[r2SCAN on r2SCAN+rVV10 geometries] β-Si3N4(0001) with 6.0 NH2 and 6.0 NH per nm², surface N atom (bonded to 2 H and Si, and to Cl of the adsorbate; level with the adsorbate-free surface's top heavy atom) beside intact adsorbed ClF3, coverage 0.67 per nm² (remark: at best metastable, as a reacted form is lower): Bader charge on N in the ground state = -1.35 e, Bader charge on N in the core-hole state, including the charge of the hole = -1.35 e